YScAl2N4 [P2/m, #10], Zn dopant on an Al site (site 1 of 2), 1 in 8 by DFT (LDA) (remark: doubtful) → total spin magnetic moment of the cell 0.446 Bohr magnetons, maximum atom-resolved spin moment 0.036 Bohr magnetons
K2Sb2ZrS6 [P-3], neutral Sb vacancy, 33-atom cell by DFT-PBE (remark: doubtful) → total spin magnetic moment of the cell 0.019 Bohr magnetons, maximum atom-resolved spin moment 0.001 Bohr magnetons
InAlO3 [R3m, #160], N dopant on an O site (site 1 of 3), 16.7% N by DFT (LDA) → total spin magnetic moment of the cell 1 Bohr magnetons, maximum atom-resolved spin moment 0.737 Bohr magnetons
NiO [R-3m], Au substituting for Ni, 1 in 14 by LAK → total spin magnetic moment of the cell 1 Bohr magnetons, maximum atom-resolved spin moment 1.589 Bohr magnetons
SnSi3C4 [P-43m, #215], Ga dopant on a Sn site, 1 in 8 by DFT-r2SCAN (remark: doubtful) → total spin magnetic moment of the cell 1 Bohr magnetons
SnGe2N4 [P2_1/m, #11], neutral Sn vacancy, 28-atom cell by PBE+D3 → total spin magnetic moment of the cell 4 Bohr magnetons, maximum atom-resolved spin moment 0.878 Bohr magnetons
thortveitite-type scandium disilicate, Mg dopant on a Sc site, 25% Mg by DFT-r2SCAN → total spin magnetic moment of the cell 1 Bohr magnetons, maximum atom-resolved spin moment 0.187 Bohr magnetons
Ba2SrTi3O9 [P4mm, #99], neutral Ba vacancy (site 2 of 2), 30-atom cell by PBE0 (remark: doubtful) → total spin magnetic moment of the cell 0.496 Bohr magnetons, maximum atom-resolved spin moment 0.077 Bohr magnetons
In3Ga2P3As2 [Cm, #8], neutral Ga vacancy (next to 3 As and 1 P), 30-atom cell by DFT (LDA) (remark: doubtful) → total spin magnetic moment of the cell 0.265 Bohr magnetons, maximum atom-resolved spin moment 0.080 Bohr magnetons
Mg2TiGeO6 [R3, #146], neutral Mg-on-Ti antisite defect, 40-atom cell by optB86b-vdW → total spin magnetic moment of the cell 1.998 Bohr magnetons, maximum atom-resolved spin moment 0.177 Bohr magnetons
antifluorite magnesium germanide [Fm-3m, #225], neutral Ge vacancy, 24-atom cell by DFT-PBE (remark: doubtful: the moment doesn't fit the electron count, so bands are partly filled on this k-mesh) → total spin magnetic moment of the cell 0.724 Bohr magnetons, maximum atom-resolved spin moment 0.012 Bohr magnetons
β-Zr2N2S, Sb dopant on a S site, 1 in 8 by DFT-PBE (remark: doubtful) → total spin magnetic moment of the cell 0.215 Bohr magnetons, maximum atom-resolved spin moment 0.047 Bohr magnetons